Relaxed structures from a DFT study of a Ge vacancy near the interface of HfO2 on Ge(001)

They can include metastable forms and reference structures, such as a clean host or a free molecule. Learned potentials proposed many of the starting structures, and made any amorphous part.

A periodic cell (Ge175H8Hf74O172, charge +2), relaxed in HSE06:
429
Lattice="11.3521 11.3521 0 -11.3521 11.3521 0 -0.0988 -0.4446 27.7928" pbc="T T T"
Ge 0.339 2.462 0.496
Ge 5.91 7.927 0.522
Ge -5.552 7.982 0.515
Ge -0.283 8.761 0.487
Ge 0.335 13.794 0.494
Ge -3.154 16.872 0.523
Ge -0.269 20.141 0.471
Ge 3.295 5.012 0.626
Ge -3.271 5.553 0.567
Ge -8.723 11.442 0.612
Ge 2.649 11.433 0.597
Ge -6.245 14.605 0.646
Ge -2.58 11.281 0.709
Ge 8.782 11.281 0.701
Ge 5.086 14.614 0.665
Ge 3.285 16.378 0.653
Ge -1.567 7.026 1.702
Ge -4.299 9.792 1.73
Ge 7.095 9.776 1.737
Ge -1.53 18.388 1.702
Ge 1.466 4.098 1.938
Ge 4.222 6.886 1.936
Ge -7.158 12.748 1.93
Ge 4.192 12.741 1.931
Ge 1.446 15.452 1.93
Ge 1.298 9.917 1.963
Ge -4.405 15.458 2.025
Ge 4.174 18.26 1.967
Ge 1.29 21.278 1.985
Ge -1.267 1.389 2.077
Ge -1.263 12.728 2.091
Ge 6.899 15.458 2.07
Ge -0.072 5.601 3.153
Ge 2.79 8.42 3.242
Ge -5.704 11.24 3.21
Ge 5.671 11.232 3.186
Ge -0.064 16.964 3.172
Ge -2.894 8.42 3.264
Ge 8.486 14.099 3.348
Ge -2.865 19.765 3.283
Ge 2.756 19.782 3.285
Ge 2.772 14.048 3.439
Ge -2.859 14.107 3.358
Ge 0.017 11.253 3.534
Ge -8.573 14.04 3.455
Ge -5.703 16.946 3.462
Ge 5.605 16.965 3.479
Ge 0.006 22.621 3.542
Ge 1.357 6.985 4.635
Ge -1.445 4.216 4.696
Ge -7.122 9.846 4.693
Ge 4.251 9.843 4.654
Ge -4.274 12.616 4.698
Ge 7.078 12.609 4.691
Ge -1.442 15.582 4.722
Ge 1.354 18.329 4.681
Ge -4.286 7.049 4.774
Ge 7.077 7.048 4.793
Ge -1.486 9.795 4.763
Ge -7.134 15.494 4.806
Ge 4.197 15.49 4.814
Ge -1.481 21.155 4.788
Ge -9.934 12.681 4.926
Ge 1.421 12.685 4.9
Ge -2.863 5.601 6.137
Ge 2.772 5.601 6.12
Ge -0.027 8.373 6.119
Ge -5.674 14.056 6.148
Ge 5.679 14.053 6.132
Ge -0.054 2.803 6.199
Ge -5.716 8.453 6.171
Ge 5.629 8.465 6.171
Ge -8.482 11.23 6.235
Ge -2.879 11.242 6.159
Ge 2.901 11.247 6.171
Ge 8.469 11.25 6.172
Ge -0.039 14.149 6.198
Ge 2.773 16.942 6.153
Ge -2.843 16.979 6.192
Ge -0.028 19.73 6.155
Ge -4.266 4.14 7.539
Ge 1.428 9.821 7.481
Ge -1.474 1.341 7.583
Ge 1.395 4.226 7.591
Ge -7.137 6.993 7.561
Ge -1.442 6.974 7.556
Ge 4.165 7.026 7.554
Ge -4.266 9.847 7.591
Ge 7.065 9.863 7.602
Ge -7.058 12.679 7.633
Ge -1.459 12.673 7.568
Ge 4.297 12.674 7.606
Ge -4.277 15.509 7.559
Ge 1.399 15.551 7.615
Ge -1.42 18.365 7.642
Ge 1.402 21.137 7.578
Ge 5.611 5.596 8.938
Ge 0.009 11.203 8.916
Ge -0.028 -0.118 8.955
Ge -2.834 2.796 9.017
Ge 2.826 2.787 8.983
Ge -5.687 5.57 8.953
Ge -0.028 5.615 9.018
Ge -8.546 8.378 9.015
Ge -2.832 8.412 8.978
Ge 2.741 8.437 9.001
Ge 8.509 8.473 9.026
Ge -5.639 11.246 9.038
Ge 5.685 11.261 9.047
Ge -2.828 14.129 8.991
Ge 2.845 14.11 8.989
Ge 0.003 16.949 9.06
Ge 1.398 1.312 10.323
Ge 7.037 7.024 10.329
Ge 1.427 12.625 10.312
Ge 4.155 4.285 10.432
Ge -4.164 6.886 10.352
Ge 1.044 7.336 10.438
Ge -1.117 9.549 10.376
Ge -7.088 9.788 10.378
Ge 4.192 9.853 10.377
Ge -4.153 12.648 10.405
Ge 7.115 12.714 10.422
Ge -1.386 15.5 10.447
Ge 4.253 15.542 10.433
Ge -1.434 4.226 10.453
Ge 9.944 9.877 10.495
Ge 1.397 18.365 10.512
Ge -5.668 8.287 11.707
Ge -8.529 11.245 11.713
Ge -2.845 17.023 11.724
Ge 0.014 2.689 11.778
Ge 2.6 5.807 11.837
Ge 5.584 8.384 11.757
Ge -2.543 11.223 11.776
Ge 2.74 11.21 11.807
Ge 0.047 13.981 11.796
Ge -5.66 14.123 11.761
Ge 5.693 14.115 11.834
Ge -2.501 5.92 11.925
Ge 8.568 11.378 11.9
Ge 2.799 16.911 11.918
Ge 0.007 19.809 11.975
Ge -3.978 4.206 12.912
Ge -4.247 9.904 12.906
Ge 1.234 9.686 13.069
Ge 7.012 9.911 13.062
Ge -7.111 12.664 13.093
Ge 4.161 12.691 13.138
Ge -4.12 15.467 13.105
Ge 1.42 4.117 13.19
Ge -7.093 6.98 13.294
Ge 4.117 7.068 13.288
Ge -9.866 9.948 13.316
Ge 1.343 15.449 13.279
Ge -1.463 18.339 13.33
Ge -1.336 1.397 13.426
Ge -1.254 12.613 13.409
Ge -5.261 5.694 14.258
Ge 5.854 5.69 14.301
Ge -5.76 11.138 14.379
Ge -2.346 3.378 14.531
Ge 8.181 8.371 14.514
Ge 5.463 11.152 14.455
Ge -2.271 14.592 14.486
Ge -0.55 16.391 14.47
Ge -3.169 8.604 14.63
Ge -8.162 8.767 14.636
Ge 2.999 8.872 14.584
Ge -8.622 13.882 14.566
O 6.766 7.232 14.742
O -4.404 7.262 14.737
Ge 2.62 13.83 14.666
Ge -0.248 4.685 14.816
Ge 0.412 11.279 14.796
Ge 0.302 0.153 14.862
O -0.087 6.468 15.058
O -6.925 10.021 15.226
O 4.328 10.003 15.298
O 1.547 1.39 15.467
H -4.954 11.792 15.519
O 1.539 12.592 15.505
H 6.277 11.855 15.564
Ge -1.365 7.449 15.745
H -0.146 16.613 15.918
O -5.182 5.257 15.995
O -5.459 16.601 16.038
H 0.19 4.037 16.145
O 2.347 8.368 16.13
O -7.753 14.148 16.056
O -2.885 3.178 16.223
O 3.154 5.531 16.231
O 8.019 8.823 16.24
O -0.273 10.45 16.173
O 3.426 14.144 16.189
O -2.711 14.393 16.188
O -8.766 8.479 16.253
O -3.68 9.042 16.306
O -0.323 22.133 16.323
O 3.122 16.926 16.396
O -2.471 6.238 16.564
O -2.869 17.35 16.684
Hf -4.77 7.199 16.866
Hf 6.632 7.17 16.881
O 0.115 19.115 16.873
O 4.874 7.974 17.222
O -6.362 8.124 17.194
O -0.742 8.033 17.348
Hf 2.224 6.8 17.41
O -9.142 10.794 17.399
O -6.898 12.007 17.38
O 4.355 11.974 17.431
O -5.458 14.404 17.427
Hf -3.739 15.585 17.423
Hf 1.869 18.133 17.388
Hf -4.07 4.137 17.49
Hf 4.246 4.427 17.461
Hf 4.202 9.838 17.547
Hf -7.252 9.91 17.522
O 2.263 10.607 17.47
O 8.221 11.914 17.526
Hf -8.755 12.784 17.537
O 5.652 14.36 17.539
O -3.113 11.776 17.604
Hf 2.411 12.628 17.639
Hf 3.871 15.616 17.647
O 6.201 10.332 17.834
Hf 0.535 20.925 17.776
O 0.631 5.651 17.965
Hf 6.244 12.437 18.015
O 0.207 16.951 17.955
O 2.474 3.421 18.104
Hf 0.481 9.89 18.058
Hf 8.277 9.92 18.098
Hf -4.979 12.558 18.057
Hf -1.48 18.198 18.109
Hf -3.295 9.793 18.207
O -5.234 10.375 18.233
O 0.356 12.252 18.162
O 2.089 14.598 18.157
Hf -1.282 6.171 18.33
O -5.557 5.664 18.358
O -5.271 16.974 18.368
O -1.359 20.252 18.418
Hf -1.706 1.663 18.646
O 0.426 1.701 18.559
O -3.706 7.769 18.558
O 7.73 7.752 18.556
Hf -1.519 12.672 18.635
O 3.43 5.92 18.741
O -1.097 3.932 18.823
O 1.989 19.6 18.78
O -3.118 5.272 18.936
O 1.753 8.329 18.852
O -3.387 13.945 18.937
O 7.843 14.066 18.938
O 2.712 16.924 18.922
O -1.449 10.351 19.02
O -0.928 14.608 19.006
O -2.823 16.538 18.989
Hf 0.894 3.862 19.18
Hf 0.8 15.566 19.301
O 9.799 11.188 19.354
O -7.393 9.934 19.543
O 4.058 9.807 19.594
O -10.453 10.282 19.697
O -8.485 12.554 19.697
O 2.83 12.478 19.768
Hf -4.622 6.494 19.933
O 5.717 12.215 19.904
O -5.584 12.338 19.911
O -6.961 15.079 19.855
O 4.213 15.08 19.896
O 7.601 10.153 20.026
O 0.944 10.45 20.003
Hf -4.414 17.811 19.969
O -1.163 6.794 20.122
O -1.116 18.032 20.092
O -3.674 10.213 20.203
Hf -2.454 15.129 20.44
Hf -10.308 12.121 20.543
Hf -2.418 4.014 20.551
O 1.428 5.199 20.633
O 6.018 8.116 20.599
O -5.428 8.197 20.551
Hf -5.666 10.285 20.635
O -1.607 2.05 20.698
Hf 3.475 5.406 20.703
Hf -8.925 9.11 20.657
Hf 2.416 9.061 20.726
O -1.339 12.554 20.667
Hf 5.705 10.198 20.787
O 1.211 14.231 20.825
O 1.018 2.758 20.892
Hf -6.931 13.437 20.912
Hf 4.371 13.375 20.893
Hf 3.314 16.763 20.862
O 1.095 16.794 21.003
Hf 1.203 12.207 21.076
Hf -1.922 10.418 21.189
Hf 9.218 10.463 21.177
O -3.61 5.48 21.34
O 3.323 7.297 21.343
O -3.471 16.664 21.336
O 3.272 18.696 21.311
O 5.412 5.744 21.478
O -6.082 5.796 21.469
O -0.901 4.601 21.746
O -1.011 15.172 21.833
O -9.374 10.858 21.926
Hf -0.418 18.218 21.896
O -1.912 20.001 21.946
Hf -0.605 6.802 22.03
O 0.817 8.304 22.046
O -1.961 8.577 22.044
O -7.24 9.574 22.017
O 0.835 19.786 22.016
O 4.167 9.494 22.093
O 10.861 11.352 22.108
O -3.395 14.266 22.084
O -3.365 3.173 22.212
O 2.046 10.686 22.158
O -5.966 11.685 22.279
O 3.021 4.37 22.432
Hf 5.1 7.678 22.413
Hf -6.283 7.781 22.415
O -0.406 11.032 22.421
O 8.216 11.645 22.43
O 5.362 11.685 22.354
O 3.034 12.98 22.365
O -8.199 13.098 22.448
Hf 0.986 4.038 22.503
O -3.021 11.519 22.516
O -6.04 14.441 22.547
O 5.218 14.465 22.546
O 2.91 15.707 22.513
Hf 0.873 15.282 22.609
O 6.745 9.324 22.724
Hf -1.834 1.924 22.843
Hf -4.748 4.574 22.813
O -4.692 9.248 22.82
Hf -1.756 13.204 22.826
Hf -4.64 15.837 22.79
O 0.373 13.297 23.222
Hf -7.773 11.26 23.309
O -1.844 17.847 23.337
Hf 0.558 21.336 23.335
O 0.152 2.285 23.39
O 0.733 5.878 23.413
O -4.707 6.74 23.396
O 6.766 6.761 23.355
Hf 3.613 11.186 23.416
O -1.943 6.449 23.504
Hf 0.63 9.704 23.525
O 0.579 17.103 23.515
Hf 8.325 8.204 23.686
Hf -3.102 8.2 23.773
Hf -4.646 11.158 23.862
Hf 6.714 11.158 23.928
Hf -7.574 14.602 23.928
Hf 3.718 14.578 23.966
O -8.991 9.853 24.233
O -6.86 7.532 24.332
O 4.608 7.482 24.363
O 2.48 9.744 24.359
O -1.772 14.741 24.413
O -1 20.47 24.373
O -1.994 3.401 24.484
O -1.025 8.958 24.516
O 1.799 3.768 24.568
O 1.702 15 24.637
O -4.164 4.666 24.744
O 4.909 4.742 24.664
O 4.993 10.436 24.738
O -6.441 10.512 24.675
O -1.763 12.31 24.698
O 9.289 12.286 24.654
O -3.955 16.009 24.679
O 4.704 16.113 24.719
O -3.369 9.934 24.946
O 7.988 9.89 24.94
O 2.992 12.732 24.858
O -8.359 12.809 24.877
O -4.357 12.918 24.879
O 6.741 12.948 24.939
O -11.076 11.296 24.99
Hf -2.008 16.751 25.027
Hf 1.02 1.836 25.181
Hf -2.185 5.369 25.18
O 0.384 11.076 25.175
Hf 0.989 13.007 25.195
Hf -5.417 6.328 25.327
Hf 6.099 6.302 25.296
Hf 1.382 5.73 25.413
Hf 1.39 17.073 25.445
O -3.395 7.049 25.546
O -3.223 18.394 25.466
Hf -7.809 8.875 25.589
Hf -1.567 10.538 25.647
Hf 9.767 10.593 25.616
Hf 3.656 8.786 25.669
O 2.091 18.879 25.716
O 2.155 7.486 25.777
Hf -2.811 13.661 25.819
Hf 8.312 13.66 25.824
O -0.433 5.686 26.076
O -0.396 17.066 26.164
O -0.352 13.686 26.648
O -0.302 2.418 26.653
O -6.241 7.828 26.678
O 5.254 7.788 26.684
O 2.529 4.87 26.852
O -2.71 15.472 26.932
O 2.568 16.273 26.869
O -2.836 4.128 26.975
H 0.291 7.93 26.976
O -2.749 11.861 27.036
O 8.548 11.877 27.04
H -5.876 13.76 27.028
H 5.469 13.796 27.043
H 0.325 19.325 26.964
O -8.101 9.981 27.214
O 3.341 9.95 27.263
O -4.762 6.059 27.635
O -1.483 9.692 27.623
O 9.893 9.729 27.586
O -9.874 12.231 27.58
O 1.523 12.26 27.559
O -4.628 17.393 27.594

A periodic cell (Ge175H8Hf74O172, charge +1, net moment 1 μB), relaxed in HSE06:
429
Lattice="11.3521 11.3521 0 -11.3521 11.3521 0 -0.0988 -0.4446 27.7928" pbc="T T T"
Ge 0.333 2.455 0.49
Ge -3.221 5.538 0.52
Ge 5.908 7.935 0.518
Ge -5.503 7.965 0.487
Ge -0.269 8.765 0.477
Ge 0.349 13.806 0.497
Ge -3.156 16.878 0.51
Ge -0.251 20.122 0.461
Ge -8.697 11.441 0.572
Ge 2.65 11.438 0.602
Ge 5.09 14.607 0.648
Ge 3.31 5.005 0.685
Ge -2.565 11.274 0.701
Ge 8.8 11.254 0.681
Ge -6.234 14.603 0.657
Ge 3.29 16.369 0.668
Ge -1.545 7.019 1.689
Ge -4.28 9.782 1.723
Ge 7.099 9.776 1.734
Ge -1.516 18.378 1.692
Ge -7.149 12.738 1.922
Ge 4.2 12.743 1.933
Ge 4.207 18.258 1.944
Ge 1.462 4.082 1.952
Ge 4.236 6.896 1.954
Ge 1.3 9.92 1.966
Ge 1.462 15.444 1.956
Ge -4.393 15.463 2.024
Ge 6.922 15.457 2.03
Ge 1.306 21.281 1.954
Ge -1.261 1.366 2.07
Ge -1.254 12.73 2.083
Ge -0.065 5.601 3.159
Ge -5.692 11.231 3.201
Ge 5.675 11.232 3.191
Ge -0.057 16.961 3.175
Ge -2.877 8.411 3.259
Ge 2.792 8.424 3.251
Ge 8.493 14.098 3.332
Ge -2.855 19.759 3.27
Ge 2.777 19.783 3.255
Ge -2.849 14.107 3.353
Ge 0.018 11.254 3.537
Ge -8.569 14.021 3.455
Ge 2.782 14.033 3.458
Ge -5.688 16.947 3.468
Ge 5.633 16.957 3.46
Ge 0.023 22.607 3.529
Ge 1.362 6.985 4.644
Ge -1.444 4.216 4.695
Ge -7.116 9.84 4.68
Ge 4.251 9.847 4.665
Ge -4.267 12.615 4.689
Ge 7.087 12.614 4.686
Ge -1.434 15.581 4.721
Ge 1.369 18.338 4.665
Ge -4.273 7.043 4.772
Ge 7.092 7.052 4.791
Ge -1.482 9.792 4.768
Ge -7.132 15.49 4.798
Ge 4.215 15.493 4.807
Ge -1.473 21.151 4.776
Ge -9.932 12.666 4.922
Ge 1.424 12.674 4.917
Ge 2.779 5.594 6.12
Ge -0.022 8.373 6.13
Ge -5.672 14.053 6.139
Ge 5.688 14.056 6.136
Ge 2.786 16.95 6.142
Ge -0.019 19.731 6.147
Ge -0.047 2.796 6.188
Ge -2.844 5.611 6.153
Ge -5.71 8.455 6.16
Ge 5.634 8.459 6.168
Ge -8.476 11.222 6.227
Ge -2.881 11.244 6.159
Ge 2.891 11.229 6.198
Ge 8.478 11.251 6.165
Ge -0.041 14.146 6.201
Ge -2.838 16.977 6.189
Ge -4.258 4.147 7.542
Ge 1.417 9.806 7.524
Ge -1.469 1.344 7.581
Ge 1.391 4.215 7.584
Ge -7.13 7.001 7.559
Ge -1.426 6.984 7.587
Ge 4.163 7.033 7.553
Ge -4.268 9.841 7.587
Ge 7.066 9.869 7.594
Ge -7.059 12.674 7.622
Ge -1.455 12.669 7.574
Ge 4.297 12.675 7.605
Ge -4.278 15.512 7.55
Ge 1.407 15.558 7.601
Ge -1.417 18.369 7.634
Ge 1.403 21.14 7.576
Ge 5.601 5.588 8.926
Ge -0.031 11.186 8.945
Ge -0.025 -0.112 8.959
Ge -2.826 2.801 9.021
Ge 2.831 2.78 8.974
Ge -5.675 5.584 8.956
Ge 0.025 5.628 9.028
Ge -8.544 8.387 9.016
Ge 2.718 8.385 9.03
Ge -2.796 8.472 8.99
Ge 8.506 8.477 9.02
Ge -5.644 11.251 9.029
Ge 5.681 11.258 9.049
Ge -2.843 14.127 8.982
Ge 2.844 14.116 8.984
Ge 0.006 16.953 9.048
Ge 1.406 1.313 10.332
Ge -4.138 6.922 10.323
Ge 7.016 7.032 10.311
Ge 1.41 12.634 10.296
Ge -1.409 4.237 10.439
Ge 4.161 4.266 10.433
Ge -7.098 9.807 10.387
Ge 4.174 9.844 10.365
Ge -4.188 12.669 10.409
Ge 7.111 12.718 10.417
Ge -1.393 15.506 10.427
Ge 4.256 15.548 10.424
Ge 1.048 7.308 10.54
Ge -1.117 9.567 10.494
Ge 9.939 9.883 10.494
Ge 1.393 18.373 10.505
Ge -5.65 8.307 11.686
Ge -2.571 11.287 11.735
Ge -5.687 14.12 11.749
Ge -2.858 17.032 11.69
Ge 0.019 2.69 11.785
Ge 2.625 5.755 11.805
Ge 5.559 8.378 11.755
Ge -8.546 11.246 11.754
Ge 2.736 11.231 11.79
Ge 0.038 13.998 11.786
Ge 5.698 14.128 11.834
Ge -2.48 5.946 11.896
Ge 8.554 11.38 11.901
Ge 2.799 16.919 11.903
Ge -0.001 19.81 11.976
Ge -3.956 4.232 12.879
Ge -4.258 9.961 12.878
Ge 1.209 9.729 13.052
Ge 6.991 9.908 13.053
Ge -7.134 12.689 13.13
Ge 4.154 12.709 13.141
Ge -4.132 15.474 13.063
Ge 1.427 4.112 13.207
Ge -7.068 6.981 13.255
Ge 4.085 7.048 13.282
Ge 1.332 15.472 13.267
Ge -1.492 18.342 13.306
Ge -1.332 1.389 13.421
Ge -9.886 9.926 13.363
Ge -1.287 12.647 13.395
Ge -5.235 5.714 14.238
Ge 5.833 5.667 14.273
Ge -5.756 11.164 14.38
Ge -0.578 16.404 14.446
Ge -2.321 3.397 14.491
Ge 8.144 8.355 14.501
Ge 5.44 11.146 14.451
Ge -2.307 14.617 14.469
Ge 2.68 2.511 14.628
Ge -3.188 8.659 14.607
Ge -8.111 8.755 14.611
Ge 2.956 8.878 14.566
O 6.708 7.238 14.714
O -4.408 7.303 14.73
Ge 2.613 13.867 14.665
Ge -0.23 4.726 14.835
Ge 0.404 11.344 14.765
Ge 0.245 0.114 14.915
O -0.02 6.516 15.111
O -6.89 10.014 15.216
O 4.298 10.001 15.3
O 1.504 1.343 15.509
H -4.948 11.808 15.531
O 1.521 12.65 15.503
H 6.261 11.828 15.569
Ge -1.341 7.517 15.678
H -0.154 16.658 15.879
O -5.14 5.275 15.977
O -5.481 16.568 16.011
O 2.238 8.39 16.096
O -7.851 14.155 16.143
O -2.897 3.155 16.161
H 0.201 4.076 16.163
O 7.965 8.809 16.222
O -0.292 10.545 16.155
O 3.397 14.184 16.206
O -2.821 14.423 16.157
O 3.098 5.577 16.341
O -8.593 8.431 16.256
O -3.651 9.061 16.314
O 10.915 10.83 16.398
O 3.119 16.968 16.427
O -2.451 6.298 16.481
O -2.921 17.362 16.647
Hf 6.498 7.167 16.837
Hf -4.688 7.19 16.859
O 0.13 19.256 16.904
O 4.753 7.987 17.219
O -6.24 8.135 17.268
O -0.829 8.214 17.316
Hf -4.059 4.093 17.446
Hf 2.06 6.864 17.401
O -9.212 10.683 17.438
O -6.959 11.953 17.378
O 4.348 12.01 17.429
Hf -3.873 15.583 17.384
Hf 1.863 18.245 17.386
Hf -7.283 9.87 17.498
Hf 4.17 9.888 17.544
O 2.249 10.673 17.459
O 8.193 11.844 17.515
O -5.579 14.404 17.502
Hf 4.059 4.367 17.565
O -3.13 11.839 17.639
Hf -8.878 12.696 17.609
Hf 2.399 12.702 17.648
O 5.645 14.369 17.555
Hf 3.833 15.65 17.659
O 0.238 16.975 17.834
O 6.163 10.325 17.884
O 0.37 5.819 17.967
Hf 0.452 10.011 18.029
Hf 6.259 12.438 18.019
Hf -5.049 12.547 18.036
Hf 0.328 21.027 17.977
O 2.26 3.351 18.138
Hf 8.222 9.819 18.093
Hf -1.515 18.034 18.07
Hf -3.271 9.863 18.195
O 0.331 12.319 18.157
O 2.06 14.663 18.191
O 5.833 5.639 18.349
O -5.223 10.385 18.251
O -5.456 5.687 18.352
Hf -1.497 6.508 18.362
O 7.505 7.773 18.51
O 0.495 1.297 18.579
Hf -1.605 1.496 18.559
O -3.455 7.723 18.579
O -1.484 19.96 18.589
Hf -1.543 12.798 18.665
O -3.017 5.182 18.839
O 1.708 8.388 18.837
O -0.962 3.579 18.901
O 2.947 5.737 18.875
O 7.892 13.994 18.887
O -3.356 14.064 18.932
O -3.02 16.638 18.913
O 2.708 16.98 18.95
O 1.903 19.62 18.852
O -1.446 10.412 19.027
O -0.915 14.721 18.994
O 9.894 10.889 19.072
Hf 0.888 4.194 19.258
Hf 0.796 15.721 19.344
O -7.38 9.887 19.523
O 4.036 9.87 19.591
O -8.426 12.509 19.727
O 2.819 12.526 19.775
Hf -4.537 6.461 19.936
O -10.47 10.263 19.88
O 5.711 12.244 19.904
O -5.583 12.37 19.904
O -7.094 15.127 19.895
O 4.235 15.105 19.905
Hf -4.599 17.837 19.907
O 7.631 10.205 20.038
O 0.934 10.508 20.006
O -1.063 17.438 20.105
O -3.651 10.234 20.193
O -1.222 6.444 20.27
Hf -2.363 15.394 20.416
Hf -2.4 3.82 20.455
O -5.344 8.182 20.497
O -1.606 1.652 20.598
O 5.946 8.169 20.576
Hf -5.648 10.291 20.59
Hf -10.234 12.177 20.592
Hf -8.895 9.102 20.689
Hf 2.429 9.155 20.709
O -1.238 12.603 20.673
O 1.163 2.864 20.805
Hf 3.374 5.444 20.848
Hf 5.724 10.245 20.773
O 1.224 14.3 20.815
O 1.185 5.416 20.929
Hf 4.365 13.396 20.901
Hf -6.922 13.466 20.934
Hf 3.375 16.779 20.881
Hf 9.336 10.467 21.08
Hf 1.172 12.266 21.081
O 1.211 16.846 21.074
O -3.545 5.321 21.244
Hf -1.895 10.472 21.179
O 3.311 7.367 21.317
O -3.535 16.825 21.29
O 3.356 18.705 21.329
O -5.992 5.789 21.437
O 5.327 5.783 21.481
O -1.911 19.963 21.835
O -0.985 3.973 21.892
O -0.963 15.254 21.883
Hf -0.399 18.129 21.902
Hf -0.386 6.771 22.026
O -1.864 8.611 21.974
O -7.159 9.578 21.997
O -9.318 10.835 21.971
O -3.344 14.412 22.006
O 0.844 19.716 22.029
O -3.407 2.994 22.105
O 0.884 8.325 22.072
O 4.158 9.554 22.086
O 2.047 10.745 22.157
O 10.917 11.289 22.155
O -5.942 11.711 22.264
O 5.379 11.723 22.345
Hf 5.095 7.748 22.422
Hf -6.189 7.787 22.383
O -0.395 11.058 22.434
O 8.288 11.548 22.428
O 3.035 13.031 22.383
O 2.98 4.382 22.514
O -3.008 11.612 22.47
O -8.196 13.108 22.451
Hf 0.953 3.893 22.601
O -6.04 14.499 22.56
O 5.226 14.481 22.576
Hf 0.943 15.294 22.623
O 2.975 15.771 22.573
Hf -4.656 4.499 22.744
O 6.71 9.311 22.705
Hf -4.622 15.898 22.74
Hf -1.745 1.897 22.794
O -4.611 9.26 22.763
Hf -1.755 13.298 22.804
O 0.379 13.33 23.226
O -4.609 6.732 23.32
O 6.735 6.773 23.339
Hf -7.727 11.25 23.308
O -1.855 17.829 23.309
Hf 0.605 21.281 23.343
O 0.279 2.095 23.42
O -1.848 6.432 23.402
Hf 3.633 11.225 23.42
O 0.674 5.733 23.5
Hf 0.646 9.751 23.53
O 0.567 17.112 23.524
Hf 8.332 8.211 23.619
Hf -3.009 8.191 23.693
Hf -4.605 11.158 23.824
Hf 6.756 11.175 23.89
Hf -7.555 14.598 23.983
Hf 3.761 14.616 24.017
O -8.922 9.814 24.221
O -6.768 7.52 24.296
O -1.014 20.431 24.313
O -1.923 3.377 24.437
O 4.586 7.49 24.355
O 2.495 9.783 24.36
O -1.809 14.757 24.412
O -0.988 8.964 24.502
O 9.387 12.261 24.628
O -3.993 16.034 24.639
O 1.81 3.685 24.66
O -4.094 4.663 24.661
O -6.378 10.481 24.65
O 5.015 10.458 24.719
O -1.763 12.329 24.676
O 1.72 15.021 24.652
O 4.842 4.747 24.784
O 4.737 16.104 24.849
O -3.325 9.927 24.888
O 7.991 9.872 24.902
O -8.284 12.758 24.889
O 3.013 12.761 24.88
O -4.362 12.92 24.86
O 6.837 12.939 24.928
Hf -2.035 16.766 25.03
Hf -2.11 5.358 25.097
O -11.017 11.178 25.062
O 0.392 11.101 25.175
Hf 1.009 13.029 25.205
Hf 1.087 1.714 25.256
Hf -5.332 6.323 25.277
Hf 6.077 6.317 25.29
O -3.235 18.41 25.428
Hf 1.396 5.687 25.476
O -3.302 7.035 25.472
Hf 1.384 17.073 25.464
Hf -7.74 8.85 25.568
Hf 9.777 10.546 25.587
Hf -1.56 10.553 25.629
O 2.155 7.473 25.742
Hf 3.646 8.795 25.664
O 2.159 18.85 25.696
Hf -2.822 13.649 25.81
Hf 8.428 13.632 25.807
O -0.427 5.678 26.117
O -0.421 17.097 26.152
O -0.337 2.361 26.642
O -6.17 7.823 26.645
O -0.335 13.708 26.648
O 5.243 7.799 26.681
O -2.799 4.121 26.919
O 2.515 4.886 26.93
O -2.734 15.485 26.901
O 2.486 16.255 26.918
H 0.316 7.942 26.969
O 8.583 11.836 27.012
O -2.746 11.853 27.02
H -5.879 13.775 27.029
H 5.451 13.774 27.025
H 0.355 19.312 26.959
O -8.072 9.981 27.175
O 3.325 9.949 27.26
O -9.831 12.269 27.539
O -4.693 6.065 27.587
O -1.471 9.693 27.604
O 9.896 9.688 27.567
O 1.532 12.27 27.556
O -4.622 17.411 27.583
